Computed values

formula	system	method	remark	minimum energy thermochemically required for the reaction at 0 K [eV]
the gas-phase dissociative ionization e⁻ + HCHO → HCO + H⁺ + 2 e⁻	-	PBE0-D3(BJ)//ωB97X-D3(BJ)	not checked against measurements	17.25
e + PO(OH) → OH + PO+ + 2e (dissociative ionization, gas phase)	-	PBE0-D3(BJ)//ωB97X-D3(BJ)	not checked against measurements	13.25
gas-phase ion-pair formation e⁻ + GeCl3(NEt2) → GeCl3⁻ + NEt2⁺ (rearranged) + e⁻	-	PBE0-D3(BJ)//ωB97X-D3(BJ)	not checked against measurements	4.31
gas-phase ion-pair formation e⁻ + CoMe(CO)4 → CoMe(CO)3⁻ + CO⁺ + e⁻	-	PBE0-D3(BJ)//ωB97X-D3(BJ)	not checked against measurements; the double hybrid and the other functionals disagree	13.59
the gas-phase ion-pair formation e⁻ + InMe2(OiPr) → InMe2⁺ + OiPr⁻ + e⁻	-	PBE0-D3(BJ)//ωB97X-D3(BJ)	not checked against measurements	7.45
reaction WCl5(g) + e⁻ → WCl4⁺(g) + Cl⁻(g) + e⁻	-	CCSD(T)//ωB97X-D3(BJ)	not checked against measurements	7.34
gas-phase dissociative electron attachment e⁻ + V(NEtMe)3 → V(NEtMe)2⁻ + NEtMe	-	B2GP-PLYP-D3(BJ)//ωB97X-D3(BJ)	not checked against measurements	2.97
gas-phase dissociative ionization e⁻ + EtCHO → CH3CHCHO⁺ + H + 2 e⁻	parent molecule: propanal	r²SCAN-D4//ωB97X-D3(BJ)	-	12.38
gas-phase dissociative ionization e⁻ + Si(iBu)F3 → SiF3 + iBu⁺ (rearranged) + 2 e⁻	-	B2GP-PLYP-D3(BJ)//ωB97X-D3(BJ)	not checked against measurements	10.60
gas-phase dissociative ionization e⁻ + Sn(OMe)2 → Sn(OMe)⁺ + OCH3 + 2 e⁻	-	B2GP-PLYP-D3(BJ)//ωB97X-D3(BJ)	not checked against measurements	9.91
gas-phase dissociative ionization e⁻ + SiMe2(iPr) → SiMe2 + iPr⁺ + 2 e⁻	-	CCSD(T)//ωB97X-D3(BJ)	not checked against measurements	9.78
Cl-loss channel forming MoH2⁻ in DEA to gaseous MoH2Cl	-	CCSD(T)//ωB97X-D3(BJ)	not checked against measurements	2.84
reaction InCl2(OH)(g) + e⁻ → InCl(OH)⁺(g) + Cl⁻(g) + e⁻	-	ωB97M-V//ωB97X-D3(BJ)	not checked against measurements	8.05
the gas-phase dissociative electron attachment e⁻ + BiCl2 → BiCl + Cl⁻	-	CCSD(T)//ωB97X-D3(BJ)	not checked against measurements	-0.87
gas-phase dissociative electron attachment e⁻ + AlCl(NMe2) → AlCl + NMe2⁻	-	r²SCAN-D4//ωB97X-D3(BJ)	not checked against measurements	1.62
gas-phase ion-pair formation e⁻ + BMe2(NEt2) → BMe(NEt2)⁺ + CH3⁻ + e⁻	-	B2GP-PLYP-D3(BJ)//ωB97X-D3(BJ)	not checked against measurements	9.68